r²SCAN on HSE06 geometries predicts that La on Zr's site in HfZrO4 in Pc (polar orthorhombic phase, Hf and Zr in alternate (001) planes, charge +2, spin 3/2, about C1 symmetry, nucleus: Hf with 7 O at 2.02 to 2.32 Å, 5.11 Å from the atom with the most spin) (remark: a lower, rearranged state exists; the ground state is unsure; the defect's images may have set the spin's place) has a net spin on the atom (in its Voronoi cell) of -0.011 electrons. PBEsol on HSE06 geometries predicts that interstitial Ti in monoclinic HfO2 in P21/c (charge +3, spin 1/2, about C1 symmetry, nucleus: Hf with 7 O at 2.02 to 2.28 Å, 3.44 Å from the atom with the most spin) has a net spin on the atom (in its Voronoi cell) of 0.004 electrons. HSE06 gives an indium vacancy (V_In) in zincblende InP in F-43m, #216 (charge -1, spin 1, about C2v symmetry, nucleus: In with 4 P at 2.55 to 2.57 Å, 2.56 Å from the atom with the most spin, mean of 6 alike) (remark: a lower, rearranged state exists; the ground state is unsure) a net spin on the atom (in its Voronoi cell) of 0.005 electrons, a net s spin on the atom (in its PAW sphere) of -0.004 electrons, a net p spin on the atom (in its PAW sphere) of -0.004 electrons and a net d spin on the atom (in its PAW sphere) of 0.009 electrons. PBEsol on HSE06 geometries predicts that substitutional antimony on the nitrogen site (Sb_N) in beta-Si3N4 in P63/m, #176 (charge +1, spin 1/2, on the N site with 3 Si at a mean 1.74 Å, about Cs symmetry, nucleus: Si with 4 N at 1.72 to 1.74 Å, 4.17 Å from the atom with the most spin, mean of 2 alike) (remark: this charge is never the stable one) has a net spin on the atom (in its Voronoi cell) of 0.005 electrons. DD-PBE0 on HSE06 geometries predicts that an oxygen vacancy (V_O) in rutile (TiO2) (charge +1, spin 1/2, about Cs symmetry, nucleus: Ti with 5 O at 1.75 to 1.98 Å, 2.84 Å from the atom with the most spin) (remark: the defect's images may have set the spin's place; its structure isn't quite that of the measured centre) has a net spin on the atom (in its Voronoi cell) of 0.073 electrons. r²SCAN on HSE06 geometries gives a fluorine–vacancy defect pair (F_O–V_Si) in sinoite (Si2N2O) (charge -2, spin 1/2, about C1 symmetry, nucleus: F with 1 Si at 1.58 Å, part of the defect, 3.0 Å from the atom with the most spin) a net spin on the atom (in its Voronoi cell) of 0.001 electrons. HSE06 predicts that interstitial Y in diamond cubic Si in Fd-3m (charge 0, spin 3/2, about Td symmetry, nucleus: Y with 10 Si at 2.56 to 2.84 Å, part of the defect and with the most spin) (remark: the ground state is unsure; probably depends on the cell's size) has a net spin on the atom (in its Voronoi cell) of 0.434 electrons, a net s spin on the atom (in its PAW sphere) of 0.007 electrons, a net p spin on the atom (in its PAW sphere) of 0.029 electrons, a net d spin on the atom (in its PAW sphere) of 0.398 electrons and a net f spin on the atom (in its PAW sphere) of 0.001 electrons. r²SCAN on HSE06 geometries gives a fluorine substitutional (F_C) in C in Fd-3m, #227 (charge -1, spin 1, about C3v symmetry, nucleus: F with 1 C at 1.33 Å, part of the defect, 2.02 Å from the atom with the most spin) a net spin on the atom (in its Voronoi cell) of 0.127 electrons.